Simulation summary

Calculations on the $\mathrm{V_{In}}$–$\mathrm{Ti_{In}}$ complex in bixbyite In$_{2}$O$_{3}$ (defect charge -2, sites: In (6 × O at 2.18 Å) and In (6 × O at 2.13–2.23 Å)) with r2SCAN yield a QTAIM charge of a single O atom 3.6 Å away from the defect centre of -1.29 e, an avg. Bader charge (2 O sites, 3.9 Å from defect center) of -1.25 e, an avg. Bader charge (2 In sites, 4.4 Å from defect center) of 1.93 e and a QTAIM charge of a single In atom 5.0 Å away from the defect centre of 1.93 e.
Calculations on the $\mathrm{Cu_{i}}$–$\mathrm{Ga_{Si}}$ complex in alpha-quartz SiO$_{2}$ (defect charge of 0) with r2SCAN yield an avg. Bader charge (2 O sites, 1.4 Å from defect center) of -1.48 e, a QTAIM charge of a single O atom 2.7 Å away from the defect centre of -1.48 e, a QTAIM charge of a single Si atom 2.7 Å away from the defect centre of 3.25 e, a QTAIM charge of a single Si atom 2.8 Å away from the defect centre of 3.25 e, a QTAIM charge of a single O atom 2.9 Å away from the defect centre of -1.48 e and a QTAIM charge of a single O atom 3.3 Å away from the defect centre of -1.60 e.
With r2SCAN, we obtain for P on Si's site next to interstitial H in HfSiO4 (space group I41/amd) (charge 0, atom: O with 1 P at 1.63 Å and 2 Hf at 2.12 to 2.17 Å, 1.6 Å from the defect) an O Bader charge q (ground state) of -1.41 e and a shift in the QTAIM atomic charge of O from its value in the defect-free crystal of 0.07 e.
Calculations on a surface O atom (bonded to H and 3 Zn; level with the adsorbate-free surface's top heavy atom) beside reacted acetic acid (split into C2H3O2 (on Zn) and H (on O)) on clean (10$\bar{1}$0) surface of wurtzite ZnO (adsorbed at an areal density of 0.75/nm²) with r2SCAN on r2SCAN+rVV10 geometries (remark: other products may be lower) yield a ground-state q$_{Bader}$(O) of -1.30 e and a Bader charge on O in the core-hole state, including the charge of the hole of -0.84 e.